Simulation summary

Task: estimate the RPBE//rev-vdW-DF2 result for the reaction MoO2I2(g) + H2O(g) → Mo(s) + 3/2 O2(g) + 2 HI(g) (remark: this method missed its lab check, putting depositions too far uphill).
Answer: ΔE_elec of reaction 7.91 eV, reaction free energy at 200 °C with each gas at 1 bar 6.76 eV, reaction free energy at 300 °C with each gas at 1 bar 6.57 eV and reaction free energy at 400 °C with each gas at 1 bar 6.39 eV

Q: What does ωB97M-V/SMD//B3LYP-D4 give for the aqueous cleavage of the Si-N bond of Si(NHSiH3)3-NH2 (a cluster model of silicon nitride) by OH⁻ (3 further explicit waters, etchant at 1 mol/L, associative path) (remark: this method missed its lab check; ωB97M-V's Si-N barriers are far below those from measured etch rates)?
A: The gas-phase electronic contribution to the activation free energy at 25 °C is -81.3 kJ mol⁻¹, the implicit solvation contribution to the free energy barrier at 25 °C is 64.0 kJ mol⁻¹, the ZPE correction to the activation free energy at 25 °C is 12.8 kJ mol⁻¹, the thermal enthalpy contribution to the Gibbs free energy of activation at 25 °C is -2.9 kJ mol⁻¹ and the entropic contribution (−TΔS‡) to the Gibbs free energy of activation at 25 °C is 61.1 kJ mol⁻¹.

Task: estimate the scalar-relativistic PBE0 result for the zinc–niobium neutral-atom pair in isolation (state: lowest found, energy reference: free atoms) (remark: not checked against measurements).
Answer: pair potential V(r) at r = 0.3 Å 7890.8 eV, pair potential V(r) at r = 0.35 Å 5310.3 eV, pair potential V(r) at r = 0.4 Å 3686.1 eV, pair potential V(r) at r = 0.45 Å 2625.4 eV, pair potential V(r) at r = 0.5 Å 1929.6 eV and pair potential V(r) at r = 0.6 Å 1050.7 eV

Q: What does r2SCAN+rVV10 give for (La,Sc):Hf0.5Zr0.5O2, tetragonal P42/nmc, 3.12% La plus 3.12% Sc cation-site substitution with compensating vacancies on 1.56% of O sites (zero pressure, one Hf15Zr15LaScO63 SQS) (remark: this method missed its lab check; the tetragonal cell is distorted, and is tetragonal only on average)?
A: The energy above the polar orthorhombic phase (Pca2_1) is 26.0 meV per formula unit.

Task: estimate the CCSD(T)//ωB97X-D3(BJ) result for the electron-induced loss of a singly charged chlorine cation from gas-phase ZrOCl2 leaving neutral ZrOCl and 2 free electrons (remark: not checked against measurements).
Answer: minimum energy thermochemically required for the reaction at 0 K 17.97 eV

Q: What does r2SCAN with HSE06 band edges give for a Ce_{Zn} center in zinc oxide (remark: a further charge may be stable; not checked against measurements)?
A: The most positive thermodynamically stable charge state is 2 e and the lower end of the stable charge-state range is 0.00 e.

Q: What does r2SCAN + T-matrix and Boltzmann transport give for a Li_{Si} center in silicon (defect charge -1, spin moment 2 μB, phonon-electron scattering not included) (remark: this method missed its lab check on dopants that give free carriers; leaves out scattering by the defect's spin or reorientation; rough, as it's largely extrapolated to long waves; rough, as its electronic state depends on the k-points; rough, as an atom is too loosely held to be harmonic)?
A: The phonon thermal conductivity at 300 K and a defect density of 1 × 10²¹ cm⁻³ is 11.8 W m-1 K-1.

Q: What does ωB97X-D3(BJ) give for gaseous As(CF3)2 (name: bis(trifluoromethyl)arsenic)?
A: The zero-point vibrational energy is 0.769 eV.

Q: What does HSE06 ΔSCF on r2SCAN+rVV10 geometries give for a C atom (bonded to 3 H and O) of intact adsorbed MeOH on amorphous HfO2 surface at a coverage of 6.7 OH per nm² (0.84 nm⁻² coverage) (remark: not checked against measurements; one small patch, and a learned potential made the glass)?
A: The BE(C 1s) − BE(1s of C bonded to 3 H and O in gaseous MeOH) is -1.21 eV.

Task: estimate the harmonic transition-state theory on RPBE//rev-vdW-DF2 result for the reaction CH3CHCHCH2* → CH2CHCHCH2* + H* on Ru(10-15).
Answer: 200 °C forward rate constant, log10(k/s⁻¹) 11.6, 300 °C forward rate constant, log10(k/s⁻¹) 11.7, 400 °C forward rate constant, log10(k/s⁻¹) 11.9 and log10 of the reverse rate constant in s⁻¹ at 300 °C, per site at unit coverages 7.3

Q: What does r2SCAN+rVV10 give for a shorted capacitor of wurtzite AlN (0001) between W(110) electrodes (8 cation planes thick, bcc W strained to fit the film, abrupt single-domain model) (remark: this method missed its lab check; includes any change in the interface's bonding)?
A: The Φn(P away from electrode) − Φn(P toward electrode) is -0.86 eV, the change in electron Schottky barrier height on polarization reversal, scaled to a thick film (P away from minus toward the electrode) is -0.83 eV and the effective screening length λ_eff is -0.027 angstrom.

Task: estimate the r2SCAN+rVV10 result for Ge_Ga at the 180° (10-10) domain wall in wurtzite GaN (inversion boundary IDB* with zigzag structure, defect with q = +1, periodic wall area 99 Å² per defect) (remark: not checked against measurements; uncorrected for its images' field, which can attract the wall).
Answer: defect–domain-wall binding energy (positive = attractive) 0.106 eV and absolute value of the defect energy difference between the two domains 0.000 eV

Task: estimate the ωB97M-V//r2SCAN+rVV10 result for the reaction Zr(CH3)3* + F* → ZrF(CH3)3(g) at the added Zr atom (originally bonded to 6 F) on β-ZrF4(100) + 1 ZrF4 unit (1.54 nm² supercell) (remark: not checked against measurements).
Answer: etch product desorption energy 1.72 eV

Q: What does HSE06 on r2SCAN geometries give for an O atom (bonded to 1 In and 2 Ga at 1.81 to 2.12 Å) (the lower in coupling of 2 such) in a-In-Ga-O (cation ratio In:Ga = 1:1) (undefected host, quenched structure no. 4) (remark: such values missed their lab check; a learned potential made the glass)?
A: The electric quadrupole coupling constant C_Q of the O-17 nucleus is 4.30 MHz.

Task: estimate the transition-state theory on rev-vdW-DF2//r2SCAN+rVV10 (no better than guessing on published processes) result for the initial uptake of HfI4 after the inhibitor 3-hexyne (100 Pa; a full layer wherever it stays) on bare Cu(111) versus amorphous SiO2 with 4.1 OH per nm² (precursor at 10 Pa) (remark: this method missed its lab check on sticking probabilities; first steps on ideal surfaces, not a film's selectivity; one patch of a glass that a learned potential made; the reference surface relaxed to a lower form; the slab has a lower form; this approach missed its lab check on selectivity; uptake on Cu(111) is rough).
Answer: log10 uptake rate on Cu(111) minus log10 uptake rate on SiO2 at 150 °C 0.0 and log10 uptake rate on Cu(111) minus log10 uptake rate on SiO2 at 350 °C -0.8

Q: What does optB88-vdW//rev-vdW-DF2 give for atomic H adsorbed on Ir(211) precovered with 14.6 F per nm² (1.09 nm² cell) (remark: the same calculation in rev-vdW-DF2 missed its lab check on clean surfaces; the layer has a lower arrangement that the search missed)?
A: The reaction energy of formation from gaseous H2 is -0.16 eV and the change in E_ads with respect to the pristine surface (positive = less strongly bound) is 0.55 eV.

Q: What does r²SCAN give for an O atom (bonded to 2 Ga and 1 Zn at 1.83 to 1.88 Å) in melt-quenched amorphous InGaZnO4 (quench rate 3 K/ps) (undefected host, quenched structure no. 8) (remark: such values missed their lab check; a learned potential made the glass)?
A: The electric quadrupole coupling constant C_Q of the O-17 nucleus is 5.61 MHz and the electric field gradient asymmetry parameter is 0.52.

Q: What does ωB97M-V//r2SCAN+rVV10 give for CO adsorbed on Ge(100)-(2×1) with one OH and one H per dimer, all OH on the same side of the row (molecularly adsorbed at 0.78 per nm²) (remark: not checked against measurements; at best metastable, as a reacted form is lower in r2SCAN+rVV10)?
A: The energy of adsorption, negative when adsorption is favorable is -0.20 eV.

Q: What does rev-vdW-DF2//r2SCAN+rVV10 give for the ligand transfer F* + BCl3 → Cl* + BFCl2, which hands Cl to the added Hf atom (originally bonded to 6 F) on HfF4(100) carrying one additional HfF4 formula unit (1.52 nm² supercell) (remark: not checked against measurements)?
A: The energy of adsorption before the reaction step (negative if bound) is -0.58 eV, the E_rxn, isolated reactants to isolated products is -0.27 eV, the reaction energy from the separated reactants to the adsorbed products, before desorption is -0.45 eV and the desorption energy of the product molecule is 0.18 eV.

Q: What does PBE0-D3(BJ)/SMD//B3LYP-D4 with no outer waters give for the aqueous equilibrium [Hf(OH)4(H2O)2] + C2H4O3 ⇌ [Hf(C2H2O3)(OH)2(H2O)3] + H2O (ligand, in any protonation state: glycolate) (remark: not checked against measurements, and ωB97M-V/SMD's mean absolute error on binding constants is 8.1 log units)?
A: The base-10 logarithm of the equilibrium constant at 25 °C is 5.0.

Task: estimate the r2SCAN+rVV10 result for the reaction N-SiH2I* + NH2 → N-SiHI* + NH3 (hydrogen abstraction by a radical; following N-H* + SiH2I2 → N-SiH2I* + HI; the grafted Si is bonded to one NH of the surface) on (0001)-oriented beta-Si3N4 with surface concentrations of 6.0 NH2/nm2 and 6.0 NH/nm2 (cell area 1.50 nm²) (remark: not checked against measurements).
Answer: E(separated products) − E(separated reactants) -0.92 eV, reaction energy from isolated reactants to adsorbed products (before desorption) -1.24 eV and desorption energy of the gaseous byproduct 0.32 eV

Q: What does transition-state theory on rev-vdW-DF2//r2SCAN+rVV10 give for the reaction [C5H13O2Si]* + Mo(CO)6 → [C5H13O2Si]Mo(CO)5* + CO at a full inhibitor layer of trimethoxy(propyl)silane (bound by Si(nPr)(OMe)3 + H* → SiC5H13O2* + CH4O; 2.8 per nm²), less one molecule per cell, on a-SiO2 with a surface OH coverage of 4.1 per nm² (10 Pa gas pressure, 1.45 nm² cell) (remark: not checked against measurements; one patch of a glass that a learned potential made; the slab has a lower form; with estimated vibrations)?
A: The log k (base 10, k in s⁻¹) for the surface reaction from the adsorbed state at 250 °C is -3.1.

Q: What does B2GP-PLYP-D3(BJ)//ωB97X-D3(BJ) give for gaseous Ru(dmae)⁺ (triplet, cation of: (2-dimethylaminoethoxo)ruthenium) (remark: the singlet is spin-contaminated, so the true gap is probably about twice this)?
A: The electronic energy of the singlet state with respect to the triplet state is 0.36 eV.

Q: What does ωB97M-V/SMD//B3LYP-D4 give for the transition state in the aqueous cleavage of the Ge-H bond of GeH(GeH3)2-H (a cluster model of germanium) by HF2⁻ (no further explicit waters, etchant at 1 mol/L, direct path with no adduct; at this point: Ge-F forms, Ge-H breaks and H transfer)?
A: The Wiberg index of the scissile Ge–H bond to the leaving group is 0.27, the q_IAO(central Ge) is 0.51 e, the leaving H atom charge (IAO) is -0.27 e and the Ge-F Wiberg bond order (forming bond) is 0.42.

Q: What does dielectric-dependent r2SCAN hybrid on r2SCAN geometries give for interstitial H at the threading mixed (a+c) dislocation in GaN (P63mc) (Burgers vector 1/3⟨11-23⟩, line along [0001], glide plane (1-100), lowest core structure found, one defect per 10.4 Å of line) (remark: the same calculation in r2SCAN missed its lab check in Si; may not be converged with the cell's size)?
A: The binding energy to the dislocation in charge state +1 (positive = attractive) is 2.51 eV.

Task: estimate the r²SCAN result for an O atom (bonded to 1 In, 1 Ga and 2 Zn; 2.46 Å from the defect) at interstitial H (charge -1; as H on metal; nearest metals Ga at 1.6 Å, Zn at 2.0 Å, In at 2.7 Å, Zn at 3.0 Å and Zn at 3.3 Å) in amorphous 4:2:3 indium-gallium-zinc oxide (remark: such values missed their lab check; a learned potential made the glass; usually not the lowest form at this charge).
Answer: electric quadrupole coupling constant C_Q of the O-17 nucleus -2.52 MHz and electric field gradient asymmetry parameter 0.82

Q: What does r2SCAN with semicore states give for an In atom (bonded to 6 O at 2.11 to 2.36 Å) in amorphous 3:1:1 indium-gallium-zinc oxide (undefected host, quenched structure no. 1) (remark: such values missed their lab check, which had only other elements; a learned potential made the glass)?
A: The ¹¹⁵In nuclear quadrupole coupling constant (C_Q) is 179 MHz.

Task: estimate the r2SCAN+rVV10 result for a free-standing (100) film of 9 cation layers cut from rock salt (Fm-3m) AlN (bare) (remark: not checked against measurements).
Answer: surface energy γ (mean of both faces) 1.81 J m-2, E_rel (ref. bulk WZ, P63mc) 493.4 meV per cation, energy of the crystal that it was cut from relative to the bulk wurtzite (P63mc) phase 289.1 meV per cation and absolute value of the vacuum-level discontinuity across the film 0.00 eV

Q: What does LDA give for polar Pca2₁ ZrO2 containing Sm on 6.25% of cation sites together with compensating O-site vacancies on 1.56% of O sites (cell and ions relaxed to zero stress, single Zr30Sm2O63 SQS cell, single-domain state, 1 along the long axis, 3 along P measured from the fluorite phase) (remark: not checked against measurements)?
A: The e33 is -1.81 C/m2, the e31 is -0.88 C/m2, the e32 is -1.70 C/m2, the e15 is -0.11 C/m2 and the e24 is 0.77 C/m2.

Q: What does RPBE ΔSCF on r2SCAN+rVV10 geometries give for an O atom (bonded to C; one of 5 alike) of intact adsorbed Mo(CO)6 on uncovered (111) face of CoSi2 with a terminal silicon–cobalt–silicon trilayer (0.91 nm⁻² coverage) (remark: its lab check passed, but had no case like this; at best metastable, as a reacted form is lower)?
A: The oxygen 1s electron binding energy below the Fermi level after calibration against a single experimental peak is 533.21 eV.

Task: estimate the r²SCAN result for heavily tantalum-doped SnO2 (P42/mnm) with 2.08% tin-site substitution (5.7×10²⁰ cm⁻³) (neutral dopants arranged periodically, cell fixed to the undoped r2SCAN cell) (remark: the same calculation in HSE06 missed its lab check).
Answer: spin–orbit coupling (SOC) correction to the optical mass for rigid-band filling of the pure host to the same electron density 0.0 %

Q: What does one-shot HSE06 on r2SCAN+rVV10 orbitals and geometries give for a free-standing (100) film of 6 cation layers cut from rutile (P42/mnm) SnO2 (2×1 cell, with 2 × (O replaced by NH) on each face per 30 Å² cell) (remark: not checked against measurements)?
A: The surface energy γ (mean of both faces, relative to the crystal and free NH3 and H2O at 0 K) is 1.70 J m-2, the energy relative to the bulk rutile (P42/mnm) phase and free NH3 and H2O at 0 K is 535.7 meV per cation and the formation energy per NH replacing one O of the pristine slab, using NH3 and producing H2O (negative if favorable) is 0.333 eV.